Simulation summary

Compound & Space group & System & Method & Calculated E$_{g}$ [eV] \\
\hline
Hg$_{2}$PbTe$_{4}$Zn & R3m & - & DFT (PBEsol) & 0.34 \\
MgCdGa4O8 & F-43m & - & vdW-DF3-opt2 & 2.33 \\
Ag$_{3}$GeS$_{4}$ & I-42m & - & hybrid DFT (HSE06) & 0.00 \\
Hg$_{2}$STe$_{6}$Zn$_{5}$ & R3m & - & hybrid DFT (HSE06) & 0.52 \\
Al$_{3}$Ga$_{2}$P$_{5}$ & C2 & - & hybrid DFT (HSE06) & 2.30 \\
CrCuGa$_{2}$Rh$_{4}$ & P4/mmm & under an applied pressure of 5 GPa & hybrid DFT (HSE06) & 0.00 \\
CdSiF6 & R-3 & +1% biaxial strain in the (10-10) plane & DFT (PBEsol) & 4.99 \\
VW & Pm-3m & - & hybrid DFT (HSE06) & 0.00 \\